{"compound": "single Co adatom on monolayer h-BN under 3% of biaxial tension", "method": "r2SCAN+rVV10", "adatom–B bond length (shortest) at the lowest-barrier diffusion transition state [Å]": 2.11, "adatom z coordinate at the saddle point of the easiest hop, with the clean surface's topmost atom at z = 0 [Å]": 2.08, "Bader charge in the transition state (TS) of the easiest hop [e]": 0.12, "absolute value of the Hirshfeld-projected spin moment on the adatom, easiest-hop TS [μ_B]": 2.82}